Simulation summary

Formula	Space group	Case	Theory	Remark	Result
simulation model 2 of a non-crystalline SiO<sub>2</sub> layer over non-crystalline InGaZnO<sub>4</sub>	-	added F atom (bonded to 1 Si at 1.64 Å and 1 In at 2.30 Å with an angle of 130°; 0.5 Å into the amorphous SiO2 from the interface) at an O vacancy with added F (charge +1; 0.5 Å into the amorphous SiO2 from the interface) in a stack	PBEsol ΔSCF on HSE06 geometries	atoms' shifts narrowly missed their lab check; one small model of the interface; includes a wider rearrangement of the stack	F 1s core level to amorphous InGaZnO<sub>4</sub> VBM energy separation (calibrated to one measured peak) 686.19 eV
polar orthorhombic (Pca21) HfO<sub>2</sub> with Er on 6.25% of the cation sites and compensating vacancies on 1.56% of the O sites	-	(001) film at -2% biaxial strain, one quasi-random Hf30Er2O63 cell, uniform polarization reversal with the polar and spacer layers swapping roles	r2SCAN	not checked against measurements	transition-state energy for polarization switching, relative to the initial polar state 70.8 meV per formula unit; reaction energy of polarization switching, E<sub>final</sub> − E<sub>initial</sub>, without dopant rearrangement 21.0 meV per formula unit; switched charge density along c divided by two (P<sub>s</sub>) 53.8 μC/cm²
O vacancy with added 2 H near the interface of SiO2 on the polar faces of 4H-SiC	-	0.7 Å into the amorphous SiO2 from interface 2, the C face, (000-1), of 4H-SiC against SiO2	HSE06	one site in one model; the passivant doesn't stay bonded at the defect; its depth differs with its charge; this method missed its lab check	isotropic 29Si hyperfine parameter at the most spin-polarized atom in charge state +1 -1175.9 MHz
InGaZnO4 (R3m) with W on 4% of the In sites (4.9×10²⁰ cm⁻³)	-	crystal with Ga and Zn in separate layers, periodic array of neutral dopants, at the undoped r2SCAN lattice, site symmetry 3m, no spin-orbit coupling	LAK on r2SCAN geometries	not checked against measurements; the band is ill-defined, so it's taken as rigid; dopant states pin the Fermi level, so the carrier count is an estimate	electron Fermi energy referenced to the conduction band edge 0.588 eV
five-coordinate site of ScF<sub>3</sub>(100)	-	ligand transfer F* + TiCl4 → Cl* + TiFCl3, which hands Cl to a top Sc atom (originally bonded to 5 F; already with 2 Cl in place of as many F), 1.62 nm² cell	RPBE//r2SCAN+rVV10	not checked against measurements	E<sub>ads</sub> before reaction (negative = bound) 0.07 eV
Si–O bond cleavage at SiF<sub>2</sub>-O in the SiF<sub>2</sub>O(SiH<sub>2</sub>O) ring (a cluster model of strained SiO<sub>2</sub>) by H<sub>3</sub>PO<sub>4</sub> in aqueous solution	-	3 further explicit waters, etchant at 1 mol/L, associative path	ωB97M-V/SMD//B3LYP-D4	this method missed its lab check	free energy of the adduct INT4 relative to the isolated reactants at 25 °C -22.1 kJ/mol; Gibbs free energy of the fifth transition state (Si–O bond cleavage) relative to the separated reactants at 25 °C -18.4 kJ/mol; Gibbs free energy change from the separated reactants to the product complex at 25 °C -95.2 kJ/mol
tin-doped c-BN (F-43m) (Sn on 3.12% of B sites, 2.7×10²¹ Sn atoms per cm³)	-	periodic array of neutral dopants, at the undoped r2SCAN lattice, no spin-orbit coupling	r2SCAN	the same calculation in HSE06 missed its lab check	optical mass for the same number of electrons added to the frozen bands of the undoped host 0.442 mₑ; bare plasma energy for the same number of electrons in the rigid bands of the undoped host 2.88 eV
the aqueous cleavage of the Si-O bond of Si(OH)2F-OSi(OH)3 (a cluster model of SiO2) by H3PO4	-	1 further explicit water, etchant at 1 mol/L, associative path	ωB97M-V/SMD//B3LYP-D4	this method missed its lab check	Gibbs free energy barrier at 25 °C (largest rise from the reactants or any preceding minimum) 51.0 kJ/mol; log10 of the Eyring rate constant per bond (s⁻¹) at 25 °C and 1 M etchant 3.9; log10 of the bimolecular Eyring rate constant per bond (L mol⁻¹ s⁻¹, 25 °C, dilute limit) 3.9
amorphous InGaZnO<sub>4</sub> surface with OH at an areal density of 6.9 nm⁻²	-	surface O atom (bonded to Zn and Ga, and to Si of the adsorbate; 0.4 Å below the adsorbate-free surface's top heavy atom) beside reacted SiH2(NEt2)2 (turned into C8H23N2Si (with H from the slab, on Ga and O)), coverage 0.43 per nm²	PBEsol ΔSCF on r2SCAN+rVV10 geometries	its lab check passed, but had no case like this; one small patch, and a learned potential made the glass; the surface is metastable, as it has a lower form; other products may be lower	E<sub>B</sub>(O 1s) (adsorbate-free surface E<sub>vac</sub> = 0, calibrated to one experimental line) 535.89 eV; O 1s core-level shift with respect to the substrate line 1.25 eV
amorphous In-Ga-Zn oxide (In:Ga:Zn = 1:4:1)	-	O atom (bonded to 2 Ga and 1 Zn; 2.84 Å from the defect) at interstitial H (charge -1; as a hydroxyl; nearest metals Ga at 2.5 Å, Ga at 2.7 Å, In at 2.7 Å, In at 2.7 Å and Zn at 2.8 Å)	LAK on r2SCAN geometries	such values missed their lab check; a learned potential made the glass; metals trap two of the electrons, and in HSE06 such forms are almost never as stable as charge +1; includes a lasting rearrangement of the glass	¹⁷O quadrupolar coupling constant C_Q 5.69 MHz
Ru	P63/mmc	Cu-N pair (Cu on Ru's site and interstitial N), 96-site supercell	r2SCAN	not checked against measurements; only an order of magnitude, with no vibrational entropy	log10 of the equilibrium association constant K = [XY]/([X][Y]) in dilute solution at 100 °C (pair and free-solute concentrations per host atom) 5.2; log10 of the equilibrium association constant K = [XY]/([X][Y]) in dilute solution at 400 °C (pair and free-solute concentrations per host atom) 3.3
layered hexagonal (held flat) Zn0.67Mg0.33O with In on 8.33% of the cation sites and compensating vacancies on 4.17% of the cation sites	-	stress-free, one quasi-random Zn26Mg16In4O48 cell	r2SCAN	not checked against measurements	total energy difference with respect to the wurtzite phase -0.4 meV per formula unit
MgZnO2 (Pmc21) with Ta on 6.25% of the Mg sites (1.3×10²¹ cm⁻³)	-	ordered alloy, periodic array of neutral dopants, at the undoped r2SCAN lattice, site symmetry 1, no spin-orbit coupling	HSE06 on r2SCAN geometries	not checked against measurements	calculated intrinsic band gap of the host material 3.844 eV
H<sub>2</sub>* → 2 H* on Al/Co-terminated CoAl(110) with 7.7 CH<sub>3</sub> per nm² preadsorbed	-	0.91 nm² cell	harmonic transition-state theory on optB88-vdW//rev-vdW-DF2	the same calculation in rev-vdW-DF2 missed its lab check on clean surfaces' barriers	base-10 logarithm of the per-site reverse rate constant in s⁻¹ at 300 °C and unit coverages -3.8; base-10 logarithm of the reaction probability per incident gas molecule at 300 °C, if not blocked by the layer -12.3
gas-phase formation of AlH(CH<sub>3</sub>)<sub>2</sub> and SiCl(CH<sub>3</sub>)<sub>3</sub> from Al(CH<sub>3</sub>)<sub>2</sub>Cl and SiH(CH<sub>3</sub>)<sub>3</sub> via ligand exchange	-	-	transition-state theory with Eckart tunneling on ωB97M-V//ωB97X-D3(BJ)	not checked against measurements	decadic logarithm of the fraction of reactive collisions in the infinite-pressure limit at 100 °C -15.6; decadic logarithm of the fraction of reactive collisions in the infinite-pressure limit at 200 °C -13.6; decadic logarithm of the fraction of reactive collisions in the infinite-pressure limit at 300 °C -12.3; decadic logarithm of the fraction of reactive collisions in the infinite-pressure limit at 400 °C -11.3
amorphous In-Zn mixed oxide with a molar In-to-Zn ratio of 5:1	-	O atom (of a hydroxyl; neighbours Zn at 2.02 Å (which has 4 O), In at 2.19 Å (5 O), In at 2.35 Å (6 O); H at 0.988 Å; 0.99 Å from the defect) at two interstitial H from a split H2 (charge 0; as one H on metal and a hydroxyl; the metals nearest to either H are In at 1.8 Å, Zn at 2.3 Å, In at 2.6 Å, In at 2.8 Å and In at 3.2 Å)	LAK ΔSCF on r2SCAN geometries	a learned potential made the glass	O 1s core-level binding energy shift relative to the O average in the defect-free film 1.16 eV
InAlP<sub>2</sub> (P-4m2) with 1.56% of the P sites occupied by Te (3.4×10²⁰ cm⁻³)	-	ordered alloy, periodic array of neutral dopants, at the undoped r2SCAN lattice, no spin-orbit coupling	r2SCAN	the same calculation in HSE06 missed its lab check	c-axis optical effective mass of the undoped host at the same electron density in the rigid-band approximation 0.318 mₑ; free-carrier optical mass for light polarized perpendicular to c (rigid-band host, equal electron concentration) 0.517 mₑ
AlAs	F-43m	Si on As's site at the As core of the 30° Shockley partial, Burgers vector 1/6⟨112⟩, line along ⟨110⟩, glide plane (111), core structure: glide set, with its core atoms paired along the line, one defect per 16.1 Å of line	r2SCAN	-	d<sub>NN</sub>(Si) at the dislocation core, q = -1 2.38 angstrom; Löwdin Q(Si), core site, charge state -1 -0.19 e; distance of the lowest-energy site from the dislocation core centre, charge state -1 0.9 angstrom; excess Voronoi cell volume in the defect-free core at its preferred segregation site (charge state -1) 5.5 %
bare Cu(100) slab	-	surface Cu atom (bonded to 8 Cu, and to N of the adsorbate; 0.3 Å above the adsorbate-free surface's top heavy atom) beside intact adsorbed HfCp(NMe2)3, coverage 0.99 per nm²	r2SCAN ΔSCF on r2SCAN+rVV10 geometries	its lab check passed, but had no case like this	Cu 2p3/2 core-level binding energy (CLBE, Fermi-level reference, aligned to one measured peak) 932.58 eV; Cu 2p3/2 core-level shift with respect to the substrate line -0.23 eV; Cu 2p3/2 initial-state shift vs. the substrate line -0.33 eV; Cu 2p3/2 final-state shift vs. the substrate line 0.10 eV
SiO<sub>2</sub>(101) surface (α-cristobalite) bearing 4.9 OH/nm² as single silanols	-	reaction O-WCl4* + H2S → O-WCl3(SH)* + HCl (co-reactant's ligand exchange; following O-H* + WCl5 → O-WCl4* + HCl; the grafted W is bonded to one O and one OH of the surface), 1.63 nm² cell	transition-state theory on r2SCAN+rVV10	this method missed its lab check on barriers; the products lie above the transition state; the saddle may be that of another motion	log rate (base 10, s⁻¹ per free site) with the gas at 1 Torr as the initial state, at 200 °C 3.2; log rate (base 10, s⁻¹ per free site) with the gas at 1 Torr as the initial state, at 300 °C 3.1; log rate (base 10, s⁻¹ per free site) with the gas at 1 Torr as the initial state, at 400 °C 3.1; log10 k<sub>ads</sub>→TS (k in s⁻¹) at 100 °C 3.3; log10 k<sub>ads</sub>→TS (k in s⁻¹) at 200 °C 5.3; log10 k<sub>ads</sub>→TS (k in s⁻¹) at 300 °C 6.7
SiH on Ir(100)	-	-	rev-vdW-DF2	-	net adsorbate charge (Bader partitioning of the electron density) 0.85 e; adsorption-induced work function shift Δφ for a surface area of 1.19 nm² per adsorbate -0.15 eV; highest harmonic vibrational frequency of the adsorbate 2124 cm⁻¹
perovskite SrTiO<sub>3</sub>/SrHfO<sub>3</sub> (001) superlattice	-	3 and 1 cation planes in turn, stress-free, space group Pc, pseudocubic axes a ≤ b, single domain at 0 K and fixed strain	LDA	the same calculation in r2SCAN+rVV10 missed its lab check; functionals disagree on how polar it is; the cell is polar, so this may be a frozen ferroelectric's response; omits the quantum motion that keeps real SrTiO3 non-polar	average static dielectric constant 178; static k value (out of plane) 88.0; ε<sub>s</sub> along a 223; static permittivity in the b direction 223; static k value in the c direction 88.0
corundum (Al<sub>2</sub>O<sub>3</sub>)	-	La replacing Al neighboring C replacing O, charge -1, spin 1/2, about C1 symmetry, nucleus: La with 7 O at 2.15 to 3.03 Å and 1 C at 2.32 Å, part of the defect, 2.32 Å from the atom with the most spin	DD-PBE0 on HSE06 geometries	the isotropic part lacks core polarization	¹³⁹La isotropic hyperfine coupling constant 554 MHz; axial component T of the ¹³⁹La A-tensor (A∥ = a<sub>iso</sub> + 2T) 58.6 MHz
TiCp adsorbed on Si/Ti-terminated Ti5Si3(0001)	-	-	r2SCAN+rVV10//rev-vdW-DF2	the same calculation in rev-vdW-DF2 missed its lab check; run without spin, with rev-vdW-DF2's change with spin added	formation energy E<sub>f</sub> with respect to solid titanium and gaseous CH<sub>4</sub> and H<sub>2</sub> 3.80 eV